First-principles data

compound, space group, theory, result
Ru3Nb2Ca, "P4/mmm, tetragonal", DFT (PBEsol), elastic stiffness c33 209.6 GPa; elastic stiffness c44 61.11 GPa; Poisson's ratio (Hill) 0.288; polycrystalline P-wave velocity 5.353 km/s; polycrystalline transverse sound velocity 2.920 km/s; θ_D from elastic constants 378.4 K
ordered Mg0.8Zn0.2Rh, "P4/mmm, tetragonal", DFT (PBEsol), elastic stiffness c33 193.5 GPa; elastic stiffness c44 87.85 GPa; Poisson's ratio (Hill) 0.289; polycrystalline P-wave velocity 5.381 km/s; polycrystalline transverse sound velocity 2.930 km/s; θ_D from elastic constants 400.6 K
CaPd2GeSi, I4mm, DFT (PBEsol), elastic stiffness c33 171.5 GPa; elastic stiffness c44 44.29 GPa; Poisson's ratio (Hill) 0.348; polycrystalline P-wave velocity 4.838 km/s; polycrystalline transverse sound velocity 2.336 km/s; θ_D from elastic constants 300.2 K
PdPtHf4, "P4/mmm, tetragonal", DFT (PBEsol), elastic stiffness c33 183.8 GPa; elastic stiffness c44 86.38 GPa; Poisson's ratio (Hill) 0.310
Ni2LaBaAs2, "P-3m1, trigonal", DFT (PBEsol), elastic stiffness c33 122.6 GPa; elastic stiffness c44 38.70 GPa; Poisson's ratio (Hill) 0.301; polycrystalline P-wave velocity 4.410 km/s; polycrystalline transverse sound velocity 2.352 km/s; θ_D from elastic constants 281.4 K
NiRh4Si2, "R-3m, rhombohedral", DFT (PBEsol), elastic stiffness c33 371.2 GPa; elastic stiffness c44 101.6 GPa; Poisson's ratio (Hill) 0.326; polycrystalline P-wave velocity 6.198 km/s; polycrystalline transverse sound velocity 3.148 km/s; θ_D from elastic constants 445.4 K
NiRuSi, "P3m1, trigonal", DFT (PBEsol), elastic stiffness c33 402.4 GPa; elastic stiffness c44 79.13 GPa; Poisson's ratio (Hill) 0.381
Hf3NbAl2, P-3m1, DFT (PBEsol), elastic stiffness c33 217.4 GPa; elastic stiffness c44 55.74 GPa; Poisson's ratio (Hill) 0.296; polycrystalline P-wave velocity 4.543 km/s; polycrystalline transverse sound velocity 2.444 km/s; θ_D from elastic constants 306.4 K
Mg2YCu9, R-3m, DFT (PBEsol), elastic stiffness c33 197.0 GPa; elastic stiffness c44 44.61 GPa; Poisson's ratio (Hill) 0.314
TiHf2Mg2, "I4/mmm, tetragonal", DFT (PBEsol), elastic stiffness c33 100.2 GPa; elastic stiffness c44 56.21 GPa; Poisson's ratio (Hill) 0.251; polycrystalline P-wave velocity 4.202 km/s; polycrystalline transverse sound velocity 2.421 km/s; θ_D from elastic constants 291.5 K
CuAg3La4, "P4/mmm, tetragonal", DFT (PBEsol), elastic stiffness c33 71.04 GPa; elastic stiffness c44 24.50 GPa; Poisson's ratio (Hill) 0.368; polycrystalline P-wave velocity 3.243 km/s; polycrystalline transverse sound velocity 1.484 km/s; θ_D from elastic constants 169.1 K
CuSr2O2ClBr, "I4mm, tetragonal", DFT (PBEsol), elastic stiffness c33 34.06 GPa; elastic stiffness c44 25.91 GPa; Poisson's ratio (Hill) 0.225; polycrystalline P-wave velocity 4.220 km/s; polycrystalline transverse sound velocity 2.515 km/s; θ_D from elastic constants 314.7 K
MgAg2SiTe4, I-42m, r2SCAN meta-GGA, elastic stiffness c33 54.95 GPa; elastic stiffness c44 19.13 GPa; Poisson's ratio (Hill) 0.352; polycrystalline P-wave velocity 3.490 km/s; polycrystalline transverse sound velocity 1.667 km/s; θ_D from elastic constants 177.2 K
Ti2NbGe2, P4/mbm, DFT (PBEsol), elastic stiffness c33 223.7 GPa; elastic stiffness c44 110.2 GPa; Poisson's ratio (Hill) 0.244; polycrystalline P-wave velocity 6.431 km/s; polycrystalline transverse sound velocity 3.743 km/s; θ_D from elastic constants 492.8 K
LaTiAlGe2, I-4m2, DFT (PBEsol), elastic stiffness c33 148.9 GPa; elastic stiffness c44 44.94 GPa; Poisson's ratio (Hill) 0.266; polycrystalline P-wave velocity 5.170 km/s; polycrystalline transverse sound velocity 2.917 km/s; θ_D from elastic constants 357.6 K
CuScY, "P4/nmm, tetragonal", DFT (PBEsol), elastic stiffness c33 110.0 GPa; elastic stiffness c44 21.36 GPa; Poisson's ratio (Hill) 0.357; polycrystalline P-wave velocity 4.363 km/s; polycrystalline transverse sound velocity 2.057 km/s; θ_D from elastic constants 246.6 K
TiTaSi, "P4/mbm, tetragonal", DFT (PBEsol), elastic stiffness c33 340.1 GPa; elastic stiffness c44 154.4 GPa; Poisson's ratio (Hill) 0.223; polycrystalline P-wave velocity 6.236 km/s; polycrystalline transverse sound velocity 3.722 km/s; θ_D from elastic constants 492.7 K
InGaCrAlO6, R3, r2SCAN meta-GGA, elastic stiffness c33 320.7 GPa; elastic stiffness c44 106.2 GPa; frequency of the highest optical mode at Γ in the computed cell 693.6 cm-1; highest spin moment of any atom 2.550 μ_B; orbital magnetic moment μ_L of the most magnetic species -0.024 μ_B; mixing energy relative to In2CrAlO6 and Ga2CrAlO6 in the R3 structure 17.70 meV atom⁻¹
Ni4Ta3, "I4/mmm, tetragonal", DFT (PBEsol), elastic stiffness c33 373.1 GPa; elastic stiffness c44 102.2 GPa; Poisson's ratio (Hill) 0.333; polycrystalline P-wave velocity 5.064 km/s; polycrystalline transverse sound velocity 2.536 km/s; θ_D from elastic constants 355.5 K
AgPt6Zr, "P4/mmm, tetragonal", BEEF-vdW, elastic stiffness c33 248.9 GPa; elastic stiffness c44 82.49 GPa; Poisson's ratio (Hill) 0.335
CaAuAl, P-62m, DFT (PBEsol), elastic stiffness c33 121.9 GPa; elastic stiffness c44 42.68 GPa; Poisson's ratio (Hill) 0.301; polycrystalline P-wave velocity 4.101 km/s; polycrystalline transverse sound velocity 2.189 km/s; θ_D from elastic constants 264.7 K
Mg3ZnIn2, P4/mmm, DFT (PBEsol), elastic stiffness c33 74.48 GPa; elastic stiffness c44 12.77 GPa; Poisson's ratio (Hill) 0.327; polycrystalline P-wave velocity 3.866 km/s; polycrystalline transverse sound velocity 1.960 km/s; θ_D from elastic constants 237.9 K
AlZn4La5, "P4/mmm, tetragonal", DFT (PBEsol), elastic stiffness c33 72.21 GPa; elastic stiffness c44 38.89 GPa; Poisson's ratio (Hill) 0.280; polycrystalline P-wave velocity 3.696 km/s; polycrystalline transverse sound velocity 2.042 km/s; θ_D from elastic constants 230.6 K
Ag3RbSe2, "P-3m1, trigonal", SG4, elastic stiffness c33 7.26 GPa; elastic stiffness c44 9.47 GPa; Poisson's ratio (Hill) 0.222; polycrystalline P-wave velocity 2.003 km/s; polycrystalline transverse sound velocity 1.197 km/s; θ_D from elastic constants 126.5 K